First-principles data

DFT (PBEsol) predicts that the (110) surface of MgSc2Fe [P4/mmm] (11.0 Å film) has an E$_{surf}$ of 1.52 J/m².

DFT (r2SCAN) gives the Ti$_{3}$VCo$_{4}$ (110) surface [P4/mmm] (8.3 Å film) (remark: doubtful) an E$_{surf}$ of 2.37 J/m².

DFT-LDA predicts that the (001) surface of Pb2STe [C2/m] (14.3 Å film) (remark: doubtful: it includes the strain energy of another functional's geometry) has an E$_{surf}$ of 0.45 J/m².

DFT (PBEsol) gives the (100) surface of Sr2HgAsSb [Cmc21] (9.2 Å film) an E$_{surf}$ of 0.70 J/m².

GAM gives the RbNbS$_{3}$ (110) surface [Cmc2$_{1}$] (12.2 Å film) (remark: doubtful: it includes the strain energy of another functional's geometry) an E$_{surf}$ of 0.06 J/m².

DFT-LDA gives the BaCu$_{4}$P$_{2}$ (110) surface [C2/m] (3.8 Å film) an E$_{surf}$ of 1.37 J/m².

MS-PBEl gives the (11-20) surface of KPtO6I [P312] (5.2 Å film) (remark: doubtful: it includes the strain energy of another functional's geometry) an E$_{surf}$ of 0.72 J/m².

DFT (r2SCAN) predicts that the TiSi (010) surface [Cmmm] (12.4 Å film) has an E$_{surf}$ of 1.19 J/m².

Tersoff (force field) predicts that the (11-20) surface of Si3C [P-6m2] (6.8 Å film) has an E$_{surf}$ of 1.18 J/m².

PET-OMAD-S (machine-learned potential) gives the (10-10) surface of LaScNi2Sn2 [P-3m1] (11.5 Å film) an E$_{surf}$ of 1.48 J/m².

DFT-LDA gives the TaCoAl$_{2}$ (110) surface [P4/mmm] (6.0 Å film) (remark: doubtful: it includes the strain energy of another functional's geometry) an E$_{surf}$ of 2.72 J/m².

hybrid DFT (HSE06) gives the NiSn$_{2}$ (010) surface [Pnma] (6.0 Å film) (remark: doubtful: it includes the strain energy of another functional's geometry) an E$_{surf}$ of 0.73 J/m².

DFT (PBEsol) gives the (010) surface of Ba2PtAuAl4 [Amm2] (8.5 Å film) an E$_{surf}$ of 1.11 J/m².

MS-PBEl predicts that the ScIrO$_{4}$ (001) surface [P2$_{1}$/c] (10.6 Å film) (remark: doubtful: it includes the strain energy of another functional's geometry) has an E$_{surf}$ of 1.15 J/m².

MACE-MPA-0 (machine-learned potential) gives the Rb$_{2}$TlBr$_{3}$ (100) surface [Immm] (9.5 Å film) an E$_{surf}$ of 0.19 J/m².

SOGGA gives the ordered Cd$_{0.25}$Zn$_{0.75}$S$_{0.5}$Se$_{0.5}$ (010) surface [Cm] (9.9 Å film) (remark: doubtful: it includes the strain energy of another functional's geometry) an E$_{surf}$ of 0.42 J/m².